Simulation summary

PBE0-D3(BJ)//ωB97X-D3(BJ) gives the gas-phase dissociative electron attachment e⁻ + WOBr → WBr⁻ + O (remark: not checked against measurements; a ground state's spin is unsure) a 0 K thermochemical limit for the reaction of 5.92 eV.

LAK on r2SCAN geometries predicts that an O atom (bonded to 1 Ga and 2 Zn; 3.94 Å from the defect) at an O vacancy holding one H (charge -1; as H on metal; the missing O was bonded to 1 In, 1 Ga and 2 Zn; nearest metals Zn at 2.1 Å, In at 2.3 Å, Zn at 2.3 Å, Ga at 2.5 Å and Ga at 3.4 Å) in amorphous In-Ga-Zn-O (In:Ga:Zn = 1:1:2) (remark: such values missed their lab check; a learned potential made the glass; metals trap two of the electrons, and in HSE06 such forms are almost never as stable as charge +1; includes a lasting rearrangement of the glass) has a ¹⁷O quadrupolar coupling constant C_Q of 4.99 MHz.

LAK ΔSCF on r2SCAN geometries gives a Zn atom (neighbours O at 1.90, 1.94, 1.99 and 2.02 Å; nearest metal Zn at 2.95 Å; 2.53 Å from the defect) at interstitial H (charge +1; as a hydroxyl; nearest metals Ga at 2.4 Å, Zn at 2.5 Å, Zn at 2.6 Å, Zn at 3.1 Å and Ga at 3.2 Å) in amorphous In-Ga-Zn-O (In:Ga:Zn = 5:1:3) (remark: not checked against measurements; a learned potential made the glass; includes a lasting rearrangement of the glass; without the cell's charged background, about 0.2 eV higher per unit of positive charge) a ΔBE(Zn 2p) relative to the Zn mean in the defect-free film of 0.04 eV.

GGA-PBEsol predicts that the band of the torsion of OH bonded to Si (one mode per cell) at the reacting site after the step O-H* + Si(nPr)(OMe)3 → O-Si(nPr)(OMe)2* + MeOH on amorphous SiO₂ surface with 4.1 OH groups per nm² (in-plane cell area of 1.5 nm²) (remark: not checked against measurements; one small patch, and a learned potential made the glass; the product may have lower forms; less sure, as it couples to atoms that were held) has an IR intensity per cell with the field normal to the surface of 0.4 km/mol.